Simulation summary

At the vdW-DF2 level, Ni7PtAl4 in Pm (remark: doubtful: it includes the strain energy of another functional's geometry) shows an E_mix (ref. Ni2Al and Pt2Al, both Pnma) of 3.396 meV/atom.